DFT results

Within r²SCAN, the neutral V_Si defect (site 6 of 7) in rhombohedral GeSi15 (space group R3) (32 atoms/cell) is found to have a density of states within about 0.4 eV of the Fermi level of 0.166 states/eV per atom. The neutral Xe_i defect in tetragonal AgIrCa2C (space group P4/mmm) (30 atoms/cell) was studied in OFR2, where its density of states within about 0.4 eV of the Fermi level equals 0.334 states/eV per atom. The (110) surface plane of tetragonal Sn3ZnMg4 (space group P4/mmm) (11.3 Å thick) was studied in r2SCAN+D3(BJ)-ATM, where its work function equals 3.9 eV. Within PBEsol+DMFT, the (110) surface plane of tetragonal ZnCoIr2 (space group P4mm) (3.8 Å thick) is found to have a largest lasting moment of a d shell in the paramagnet of 1.119 μB, a largest instantaneous moment of a d shell of 1.660 μB and a mass enhancement of the quasiparticles of 2.032. Within LDA, the Sn_P defect (4-fold site) in orthorhombic tungsten diphosphide (sublattice concentration 1/24) (remark: doubtful: it includes the strain energy of another functional's geometry) is found to have a substitution energy of 2.2 eV. Within PBEsol, the (11-20) surface plane of rhombohedral Al5Co2 (space group R-3m) (6.9 Å thick) is found to have a density of states within about 0.2 eV of the Fermi level of 0.744 states/eV per atom, a spin polarisation near the Fermi level of -32.17 % and a largest spin moment on one atom of 1.159 μB. The Sn_In defect in triclinic In2PtCa8 (space group P-1) (sublattice concentration 1/6) was studied in vdW-DF-cx (remark: doubtful: it includes the strain energy of another functional's geometry), where its substitution energy equals -0.8 eV. Within HSE06, Li substituting for Zn in NbPt9Zn2 (space group P4/mmm) (1 in 4) is found to have a density of states within about 0.4 eV of the Fermi level of 0.509 states/eV per atom.